Computed values

Q: What does r2SCAN+U give for Ac2 Ni1 O6 V1 (C2/m)?
A: The largest atomic moment is 1.68 μB, the magnetisation is 0.28 T and the lead of parallel spins over the best other order is 5 meV per magnetic atom.